Simulation summary

Within PET-OMat-S (machine-learned potential), the v(Ti)⁰ defect (site 2 of 3) in Ti₅TaN₆ (#12) (36-atom cell, chemical potentials of the pure elements) is found to have a formation energy of 2.53 eV.

The Zn(Si)⁰ defect in Sc₃CuZn₃Si₂ (#157) (27-atom cell, chemical potentials of the pure elements) was studied in r2SCAN, where its formation energy equals 1.02 eV.

Within r2SCAN, a neutral Cu vacancy in ZrCuSn (P63mc) (36-atom cell, from the pure elements) is found to have a formation energy of 0.35 eV.

Within HSE06, a neutral Ni-on-Mg antisite in MgRuNiGa (F-43m) (32-atom cell, from the pure elements) (remark: doubtful: it includes the strain energy of another functional's geometry) is found to have a formation energy of 0.74 eV.